We ran DFT-r2SCAN on the (10-10) surface plane of Zr5Al3C (space group P63/mcm, #193) and found that its surface energy per unit area is 1.7 J m-2. We ran r²SCAN+rVV10 on the (20-1) surface of Ba3Pt2Bi7 (space group P2/m) and found that its surface energy per unit area is 0.5 J m-2.